We ran r2SCAN meta-GGA on ZnSc₅GaAl₄O₁₆ [P2₁/m] and found that its formation energy is -3.31 eV per atom.